Computed values

formula  symmetry  functional  real part of the dielectric constant at a wavelength of 633 nm  dielectric loss factor ε″ at 633 nm wavelength
rhombohedral CuS3Sc2Se  R-3m, no. 166  DFT (r2SCAN)  4.8  1.2
hexagonal Sc2CrGa3 intermetallic  P6_3/mmc, no. 194  DFT (r2SCAN)  1.2  21
orthorhombic calcium platinum zinc germanide (CaPtZn2Ge)  Imm2, no. 44  DFT (r2SCAN)  -9.9  12
tetragonal Y4MgRu3 intermetallic  P4/mmm, no. 123  DFT (r2SCAN)  -2.3  17
eta2-AlCu  C2/m, no. 12  DFT (r2SCAN)  3.1  19
hexagonal SrPd2Cu3 intermetallic  P6/mmm, no. 191  DFT (r2SCAN)  -5.3  12
Y3Au2Ga9  Immm  DFT (r2SCAN)  3.0  31
tetragonal Sr2LaAg2 intermetallic  P4/mbm, no. 127  DFT (r2SCAN)  -5.9  13
tetragonal Fe2VGa intermetallic  P4/mmm, no. 123  DFT (r2SCAN)  6.1  34
rhombohedral Pd2PtAg intermetallic  R-3m, no. 166  DFT (r2SCAN)  -13  18
orthorhombic TiIr5 intermetallic  Cmmm, no. 65  DFT (r2SCAN)  -4.7  41
cubic HfTiFeIr intermetallic  F-43m, no. 216  DFT (r2SCAN)  1.6  26
CaBe2Ge2  P4/nmm  DFT (r2SCAN)  6.3  8.6
tetragonal La2Zn3Ga4Al intermetallic  P-4m2, no. 115  DFT (r2SCAN)  2.5  28
cubic lanthanum magnesium nitride (La6Mg2N)  Fm-3m, no. 225  DFT (r2SCAN)  -9.5  15
YHfZn17  R3m  DFT (r2SCAN)  2.9  30
ZrMoCr4  F-43m  DFT (r2SCAN)  3.1  43
hexagonal hafnium nickel telluride (Hf6NiTe2)  P-62m, no. 189  DFT (r2SCAN)  -0.89  18
Pd2InBi  Pbcm  DFT (r2SCAN)  -12  14
tetragonal lanthanum iridium copper germanide (LaIrCuGe2)  I-4m2, no. 119  DFT (r2SCAN)  3.3  13
tetragonal CoGeLaSi2  I4mm, no. 107  DFT (r2SCAN)  4.8  25
cubic perovskite CsF3Yb  Pm-3m, no. 221  DFT (r2SCAN)  3.6  1.3
tetragonal CoPt4 intermetallic  I4/mmm, no. 139  DFT (r2SCAN)  -20  25
LaPtZn2Ga  Imm2  DFT (r2SCAN)  -7.5  12